{"formula": "isolated Ru adatom on one Co layer pseudomorphic with Cu(100)", "xc": "RPBE", "remark": "not checked against measurements; the adatom is metastable, as it's lower once it enters or rearranges the surface; the added element's arrangement is assumed", "Ed (hopping, easiest direction) [eV]": 0.715, "Ea for exchange with a surface atom [eV]": 0.448}
{"formula": "isolated Cu adatom on one Ta layer pseudomorphic with Mo(110)", "xc": "GGA-PBEsol", "remark": "not checked against measurements; the added element's arrangement is assumed", "Ed (hopping, easiest direction) [eV]": 0.298}
{"formula": "Cu adatom on pseudomorphic 2 ML Au/Ru(0001)", "xc": "GGA-PBEsol", "remark": "not checked against measurements; the added element's arrangement is assumed", "Ed (hopping, easiest direction) [eV]": 0.076}
{"formula": "Cu monomer on W(110) with a quarter of the first-layer atoms replaced by Mo", "xc": "GGA-PBEsol", "remark": "not checked against measurements; the added element's arrangement is assumed", "Ed (hopping, easiest direction) [eV]": 0.385}